First-principles data

r2SCAN+U predicts that Ni3Ti2Te3O16 (space group Cm) has a 5p orbital population per Te atom (occupied states) of 1.3, a mean energy of the filled tellurium 5p states measured from the valence band edge of -6.69 eV, a 2p orbital population per O atom (occupied states) of 4.9 and a mean energy of the filled oxygen 2p states measured from the valence band edge of -3.56 eV. r2SCAN meta-GGA predicts that ScRhCuAl (space group F-43m) has a 3p orbital population per Al atom (occupied states) of 2.5 and an occupied Al 3p band center relative to the Fermi level of -3.17 eV. r2SCAN+rVV10 predicts that triclinic RbHg₂TcBr₈ (space group P1̄) has a 4p orbital population per Rb atom (occupied states) of 6.0, a mean energy of the filled rubidium 4p states measured from the valence band edge of -10.76 eV, a 5d orbital population per Hg atom (occupied states) of 10, a mean energy of the filled mercury 5d states measured from the valence band edge of -6.78 eV, a 4d orbital population per Tc atom (occupied states) of 5.6 and a mean energy of the filled technetium 4d states measured from the valence band edge of -2.75 eV. r2SCAN meta-GGA predicts that orthorhombic La₂Co₅Ga₄ (space group Fmmm) has a 5d orbital population per La atom (occupied states) of 2.2, an occupied La 5d band center relative to the Fermi level of -2.44 eV, a 4f orbital population per La atom (occupied states) of 0.2, an occupied La 4f band center relative to the Fermi level of -1.47 eV, a 3d orbital population per Co atom (occupied states) of 7.8 and an occupied Co 3d band center relative to the Fermi level of -2.00 eV.